YLaSi2O7 [#5] by MACE-MPA-0 (machine-learned potential) → wavenumber of the lowest-lying optical phonon at the Brillouin zone centre (negative if imaginary) 69.75 cm-1
SrPbTi2O6 [#123], (001) in-plane biaxial strain of +1% by PBEsol (remark: doubtful) → mh* (harmonic average over directions) 1.401 m0